DFT results

DFT-PBEsol gives ordered Ba₀.₅Sr₀.₅ZrO₃ [Amm2] ((001) plane strained biaxially by -1%) a maximum distance from O to its first-shell neighbors of 2.110 Å and an εzz (z normal to the (001) plane) of 0.789 %.

DFT-PBEsol predicts that O₂Si [Ima2] (-1% [100] uniaxial strain) has a maximum distance from O to its first-shell neighbors of 1.623 Å.

DFT-PBEsol predicts that MoN₂O₂Ti [C2/m] ((010) plane strained biaxially by -0.5%) has a maximum distance from O to its first-shell neighbors of 1.916 Å and an εzz (z normal to the (010) plane) of 0.306 %.

DFT-PBEsol gives perovskite LaO₃Ti [Pnma] ((001) plane strained biaxially by -1.5%) a maximum distance from O to its first-shell neighbors of 1.999 Å and an εzz (z normal to the (001) plane) of 1.631 %.

DFT-PBE gives O₄TiV [Cmmm] ((001) plane strained biaxially by +3%) a maximum distance from O to its first-shell neighbors of 2.102 Å and an εzz (z normal to the (001) plane) of -1.500 %.

DFT-r2SCAN predicts that Cu4In3AlO8 [P2/m] (at 4 GPa) has a maximum distance from O to its first-shell neighbors of 2.204 Å and a volumetric change of -2.662 %.

DFT-PBE predicts that ordered Sr₀.₅Ca₀.₅TiO₃ [Cmcm] ((001) plane strained biaxially by +2%) has a maximum distance from O to its first-shell neighbors of 2.021 Å and an εzz (z normal to the (001) plane) of -1.340 %.

DFT-r2SCAN predicts that NbO₅Ta [C2/m] (under 2 GPa pressure) has a maximum distance from O to its first-shell neighbors of 2.165 Å and a volumetric change of -0.876 %.

DFT-PBEsol gives ordered Sn₀.₅Si₀.₅O₂ [Cmmm] ((001) plane strained biaxially by +1.6%) a maximum distance from O to its first-shell neighbors of 2.308 Å and an εzz (z normal to the (001) plane) of -1.005 %.

DFT-PBEsol gives O₅SnW [Pmn2₁] (-1.2% [001] uniaxial strain) a maximum distance from O to its first-shell neighbors of 2.062 Å and a mean lateral strain ε_lat of 0.327 %.

DFT-r2SCAN predicts that O'3-NaNiO₂ [C2/m] ((001) plane strained biaxially by -3.6%) has a maximum distance from O to its first-shell neighbors of 1.878 Å and an εzz (z normal to the (001) plane) of 2.420 %.

DFT-r2SCAN gives o-HfO₂ [Pca2₁] (under 5 GPa pressure) a maximum distance from O to its first-shell neighbors of 2.202 Å and a volumetric change of -2.049 %.

DFT-PBEsol predicts that La₂LiO₆Ta [P2₁/c] ((001) plane strained biaxially by -1%) has a maximum distance from O to its first-shell neighbors of 2.461 Å and an εzz (z normal to the (001) plane) of 0.964 %.

DFT-PBEsol gives NaH2OCl [Cmcm] (at 3 GPa) a maximum distance from O to its first-shell neighbors of 0.995 Å and a volumetric change of -9.937 %.

DFT-PBEsol gives O₄STa₂ [C2/m] (under 3 GPa pressure) a maximum distance from O to its first-shell neighbors of 1.922 Å and a volumetric change of -2.596 %.

DFT-r2SCAN predicts that ordered Hf₀.₅Ti₀.₅O₂ [Cm] ((010) plane strained biaxially by +3%) has a maximum distance from O to its first-shell neighbors of 2.421 Å and an εzz (z normal to the (010) plane) of -2.303 %.

DFT-PBEsol gives HfO₅Ti₂ [Cm] ((001) plane strained biaxially by +2.4%) a maximum distance from O to its first-shell neighbors of 2.222 Å and an εzz (z normal to the (001) plane) of -1.905 %.

DFT-PBEsol gives BaMoO₈P₂ [C2/m] ((001) plane strained biaxially by +0.8%) a maximum distance from O to its first-shell neighbors of 1.565 Å and an εzz (z normal to the (001) plane) of -0.667 %.

DFT-r2SCAN predicts that BaMgO₇Te₂ [Ama2] (-3% [100] uniaxial strain) has a maximum distance from O to its first-shell neighbors of 2.028 Å and a mean lateral strain ε_lat of 1.039 %.

DFT-PBEsol predicts that ZnSiO3 [Ibam] has a maximum distance from O to its first-shell neighbors of 1.632 Å.

DFT-PBEsol gives ordered Ta₀.₅Nb₀.₅O₂ [Cmmm] (under 3 GPa pressure) a maximum distance from O to its first-shell neighbors of 2.066 Å and a volumetric change of -1.113 %.

DFT-PBE gives ordered Hf₀.₂₅Zr₀.₇₅O₂ [Pmm2] ((010) plane strained biaxially by +3%) a maximum distance from O to its first-shell neighbors of 2.099 Å and an εzz (z normal to the (010) plane) of -2.320 %.

DFT-PBEsol gives Mg3Zn5O8 [Cm] (-0.5% uniaxial strain along [100]) a maximum distance from O to its first-shell neighbors of 1.995 Å and a mean lateral strain ε_lat of 0.164 %.

DFT-PBEsol gives Al₈O₈Se₃Te [C2/m] (under 7.5 GPa pressure) a maximum distance from O to its first-shell neighbors of 1.903 Å and a volumetric change of -5.316 %.